Computed values

Task: estimate the DFT (PBEsol) result for Zn2SeS (R3m).
Answer: E_f -0.4 eV/atom

Q: What does DD-RSH-CAM give for YAlN₂ (P3m1) (-0.5% (101̄0) biaxial strain)?
A: The calculated bandgap energy is 3.1 eV.

Q: What does TASK give for InGaSb₂ (Pmm2)?
A: The density of electronic states g(E) within roughly 0.2 eV on either side of the Fermi level is 0.329 states/eV per atom and the Fermi velocity averaged over the Fermi surface is 11.88 10⁵ m/s.

Q: What does DFT (PBEsol) give for Cs₂Hg₂Br₂I₃Cl (Pm)?
A: The highest Gamma-point phonon wavenumber of the calculated cell is 237.6 cm^-1.

Task: estimate the DFT (PBEsol) result for Y2Zr3Zn2 (R3m) (on the lattice of La2Zr3Zn2).
Answer: calculated bandgap energy 0.0 eV

Q: What does PET-OMat-S (machine-learned potential) give for Mg2YNi2 (I4/mmm)?
A: The incompressibility is 71 GPa.

Task: estimate the DFT (r2SCAN) result for SiN₂ (Pa3̄) (ε = +1.5% along [110], all other strain components zero).
Answer: static dielectric constant κ 11

Task: estimate the DFT (r2SCAN) result for MgHfO3 (R-3).
Answer: calculated lowest direct band-gap energy E_dir 5.643 eV

Q: What does AM05 give for Nb₂VMo (Fm3̄m)?
A: The atomic volume is 16 A^3/atom.

Task: estimate the r2SCAN-L result for MgHf₂Ti (P4/mmm).
Answer: density of electronic states g(E) within roughly 0.2 eV on either side of the Fermi level 0.974 states/eV per atom and Fermi velocity averaged over the Fermi surface 2.636 10⁵ m/s

Q: What does DFT (r2SCAN) give for Ga2Al3As5 (R3m) (at 4 GPa)?
A: The lowest zone-centre optic mode frequency (negative when imaginary) is 49.55 cm^-1, the mean high-frequency relative permittivity is 9.102 and the n∞ (orientational average) is 3.017.

Q: What does DFT (PBEsol) give for WPd₃ (P6₃/mmc) (constrained to the WRh₃ lattice)?
A: The density of electronic states g(E) within roughly 0.2 eV on either side of the Fermi level is 0.813 states/eV per atom.